r2SCAN+rVV10 gives a shorted capacitor of wurtzite Al0.67Sc0.33N (0001) between Ti-ended TiN(111) electrodes (8 cation planes thick, ordered alloy with zigzag chains of the rarer cation, rock-salt TiN strained to fit the film, single domain, with In in place of all the outermost cations at its top interface, polarized away from the top interface, at the interface that the polarization points away from) (remark: not checked against measurements; the electrode is strained by up to 5.6%; an interface reacted) a N_contacts/A for N(film)–Ti(electrode) of 32.6 per nm², a minimum distance between N in the film and Ti in the electrode of 1.90 Å, a mean contact distance d(N_film–Ti_electrode) of 1.93 Å, a N_contacts/A for In(film)–Ti(electrode) of 10.9 per nm², a minimum distance between In in the film and Ti in the electrode of 3.40 Å and a mean contact distance d(In_film–Ti_electrode) of 3.44 Å.